We ran r2SCAN on HSE06 geometries on Sc at the Sn position in rutile SnO2 (space group P42/mnm) (charge 0, spin 1/2, about Cs symmetry, nucleus: Sn with 6 O at 2.05 to 2.07 Å, 4.84 Å from the atom with the most spin, mean of 2 alike) (remark: the isotropic part lacks core polarization) and found that its isotropic ¹¹⁹Sn hyperfine coupling constant A_iso is 33.2 MHz and its anisotropic ¹¹⁹Sn hyperfine coupling constant b (A∥ = a + 2b) is -0.46 MHz.